DFT results

Task: estimate the r2SCAN+rVV10 result for an M-phase (P21/c) HfO$_2$ (001) film with 6 layers of metal ions and vacuum on both sides (2×1 cell, bare, doped with 1 Ti for Hf per 53 Å² cell, dopants in the second cation layer) (remark: this method missed its lab check).
Answer: ΔE$_{seg}$(Ti) referenced to the slab centre (favourable if < 0) -0.149 eV per Ti

Task: estimate the LC-ωPBE-D3(BJ)/SMD//B3LYP-D4 result for the aqueous oxidation of the Si-Si bond of Si(SiH3)F2-SiH3 (a cluster model of silicon) by Br2 (3 further explicit waters, etchant at 1 mol/L, one-step oxidation) (remark: this method missed its lab check).
Answer: effective activation Gibbs energy at 25 °C (maximum rise above the lowest preceding minimum, reactants included) 80.3 kJ/mol and lg(k/s⁻¹) per bond from Eyring theory at 25 °C and c(etchant) = 1 mol/L -1.3

Task: estimate the PBE0-D3(BJ)//ωB97X-D3(BJ) result for the dissociative attachment process e + CrO$_2$Cl(NH$_2$) → Cl + CrO$_2$(NH$_2$)⁻ in the gas phase (remark: not checked against measurements; the double hybrid and the other functionals disagree).
Answer: E$_{th}$ (thermochemical, 0 K) 0.80 eV

Q: What does rev-vdW-DF2//r2SCAN+rVV10 give for the reaction F* + H* → HF (ligand's removal by adsorbed hydrogen; following HF → F* + H*) on clean Ir(111) (1.02 nm² cell) (remark: not checked against measurements)?
A: The overall reaction energy, products separated is 0.07 eV, the pre-desorption reaction energy (to adsorbed products) is -0.06 eV and the E$_{des}$ (product) is 0.13 eV.

Task: estimate the transition-state theory on rev-vdW-DF2//r2SCAN+rVV10 result for the reaction MoCl5 → MoCl4* + Cl* at a full inhibitor layer of bis(dimethylamino)dimethylsilane (bound by SiMe2(NMe2)2 + H* → SiC4H12N* + C2H7N; 1.7 per nm²) on a-HfO$_2$ slab with 6.7 surface OH per nm² (1.19 nm² cell, gas at 10 Pa) (remark: not checked against measurements; a higher saddle may lie on the way; a surface atom is drawn up, over an unknown barrier; an unconfirmed saddle; one patch of a glass that a learned potential made; the product can fall back, so it assumes a further step that takes 1 s; with estimated vibrations).
Answer: log10 of the net rate per site in s⁻¹ at 250 °C, for this reaction in the absence of competing ones -1.3, log10 of the net rate per site in s⁻¹ at 400 °C, for this reaction in the absence of competing ones -1.6 and log10 of the net rate per site in s⁻¹ at 550 °C, for this reaction in the absence of competing ones -3.6

Task: estimate the PBEsol result for Co on Ni's site in Ni (space group Fm-3m).
Answer: on-site magnetic moment of the solute 1.7 Bohr magnetons and difference in total spin moment between the defective and perfect supercells, M(defect) − M(perfect) 1.1 Bohr magnetons

Q: What does r2SCAN+rVV10 on rescaled rev-vdW-DF2 geometries give for Cu(111) with one top-layer Cu atom replaced by Ge (remark: the same calculation in rev-vdW-DF2 missed its lab check on pure metals)?
A: The Ge_Cu defect formation energy with chemical potentials from solid Ge and solid Cu is -0.78 eV and the energy change on moving the impurity to this site from an equivalent site 4.1 Å below the surface is -0.77 eV.

Q: What does PBEsol (partly with r2SCAN force constants) + T-matrix and Boltzmann transport give for $\mathrm{Sb_{B}}$ in cubic boron arsenide (space group F$\bar{4}$3m) (charge +1, 1 unpaired electron, no free-carrier scattering, 1e20 defects/cm³) (remark: the same calculation in r2SCAN missed its lab check on dopants that give free carriers; leaves out scattering by the defect's spin or reorientation; from a small supercell, whose images affect the defect strongly)?
A: The lattice thermal conductivity κ$_L$ at 300 K in the mass-only approximation for defect scattering is 146 W/(m K) and the κ$_L$ (300 K, defect IFC perturbation only) is 142 W/(m K).

Q: What does HSE06 on r2SCAN geometries give for a Ga atom (bonded to 4 O; 3.79 Å from the defect) at an O vacancy holding two H (charge +2; as one H on metal and a hydroxyl; the missing O was bonded to 2 Ga and 1 Zn; nearest metals Ga at 1.9 Å, Ga at 1.9 Å, Zn at 2.6 Å, In at 3.6 Å and Ga at 3.8 Å) in low-density a-InGaZnO$_4$ (ρ = 5.24 g/cm³) (remark: such values missed their lab check; a learned potential made the glass)?
A: The C_Q(⁷¹Ga) is -17.8 MHz.

Q: What does r2SCAN give for the bound H–vacancy pair, with the vacancy on the Si site, in titanium disilicide (space group Cmcm) (the lowest of the inequivalent Si sites, H next to 3 Ti and 3 Si, including the vacancy's formation, H taken from H2 gas, removed Si referred to the pure element) (remark: not checked against measurements)?
A: The heat of solution without zero-point correction is 0.81 eV and the ZPE-corrected solution energy is 0.81 eV.

Task: estimate the HSE06 on r2SCAN+rVV10 geometries result for a (001) superlattice of rutile TiO2 and ZrO2 (2 and 1 cation planes in turn, stress-free, space group C2/c) (remark: not checked against measurements; the rutile cell can't hold a distortion that may lower it; its symmetry isn't settled).
Answer: computed band gap E$_g$ 3.78 eV

Task: estimate the HSE06 on r2SCAN geometries result for an O atom (neighbours Zn at 2.00 Å (which has 5 O), In at 2.21 Å (6 O), In at 2.24 Å (6 O), Zn at 2.36 Å (6 O); 2.41 Å from the defect) at interstitial H (charge 0; as H on metal; nearest metals Zn at 1.7 Å, In at 2.1 Å, In at 2.4 Å, In at 3.0 Å and In at 3.3 Å) in amorphous In-Zn-O with In:Zn = 1:1 (remark: a learned potential made the glass; the structure isn't a minimum in HSE06; this form is never the stable one in HSE06).
Answer: s contribution to the local spin moment in the PAW sphere 0.005 electrons and p contribution to the atom's net spin in its projector augmented-wave (PAW) sphere 0.151 electrons